r2SCAN meta-GGA run on CsCl-type ruthenium monoaluminide finished: net moment = 0.0 μB/atom
r2SCAN meta-GGA run on tetragonal ScZn2Ga3 (space group #99) finished: net moment = 0.0 μB/atom
DFT-LDA run on orthorhombic AgBiSbAs5P8 (space group #62) finished: net moment = 0.0 μB/atom
r2SCAN meta-GGA run on cubic YRh2Pb (space group #225) finished: net moment = 0.2 μB/atom
r2SCAN meta-GGA run on CsCl-type LaCd (space group #221) finished: net moment = 0.2 μB/atom
r2SCAN+rVV10 run on hexagonal lutetium monotelluride (space group #194) finished: net moment = 0.0 μB/atom
r2SCAN meta-GGA run on tetragonal thallium indium selenide finished: net moment = 0.0 μB/atom
r2SCAN+rVV10 run on cubic NaZnP (space group #198) finished: net moment = 0.0 μB/atom
r2SCAN meta-GGA run on beta-ZrNiH (space group #63) finished: net moment = 0.0 μB/atom
r2SCAN meta-GGA run on Ac2AgGa7 (space group P-4m2) finished: net moment = 0.0 μB/atom
r2SCAN meta-GGA run on tetragonal Pt7Al (space group #123) finished: net moment = 0.0 μB/atom
r2SCAN+rVV10 run on trigonal Th2AsON (space group #156) finished: net moment = 0.0 μB/atom